Computed values

r2SCAN meta-GGA gives PrNdF6 (Pmc21) an average volume per atom of 14 Å³/atom.

r2SCAN meta-GGA predicts that Cs3Ta2As4O12Cl (R-3, #148) has an average volume per atom of 21 Å³/atom.

GGA-PBEsol predicts that CaOs2Ge2 (I4/mmm) has an average volume per atom of 18 Å³/atom.

r2SCAN meta-GGA gives Be3TaN3 (P-6m2, #187) an average volume per atom of 8 Å³/atom.

r²SCAN+U predicts that ZnFe7Si4O16 (Pmn2_1, #31) has an average volume per atom of 11 Å³/atom.

r2SCAN meta-GGA gives ScTa3O9 (Pmc2_1, #26) an average volume per atom of 12 Å³/atom.

r2SCAN meta-GGA gives Fe12CN2 (C2/c, #15) an average volume per atom of 11 Å³/atom.

r2SCAN meta-GGA predicts that KTa3MoSi8N16 (P-6m2, #187) has an average volume per atom of 12 Å³/atom.